Calculated properties

the MnTiVS4 (010) surface (space group Cm) (4.9 Å thick film) was studied in DFT-r2SCAN (remark: doubtful), where its electron affinity equals 4.9 eV.

the GaAl2As3 (11-20) surface (space group P3m1) (6.0 Å thick film) was studied in PBEsol+D3, where its electron affinity equals 4.9 eV.

Within vdW-DF3-opt1, the Cd2HgS2Te (100) surface (space group I-4m2) (8.6 Å thick film) is found to have an electron affinity of 4.7 eV.

the Ga2AlB2P5 (010) surface (space group Cm) (3.5 Å thick film) was studied in DFT-PBEsol, where its electron affinity equals 4.1 eV.